DFT results

atomic H adsorbed on bare WC(0001), ending in W, 1.14 adsorbates per nm²; RPBE; shortest bond from adsorbate H to surface W: 1.99 Å
adsorbed C2H6 on bare W(110), 0.88 intact molecules per nm²; r2SCAN+rVV10; shortest bond from adsorbate H to surface W: 2.41 Å; largest change in C-H bond length on adsorption: 0.018 Å; largest change in C-C bond length on adsorption: -0.008 Å